Crystal, Symmetry, Method, Effective mass of electrons [m_e]
Tl2(OH)Cl, "P21/m, no. 11", r2SCAN+rVV10, 0.35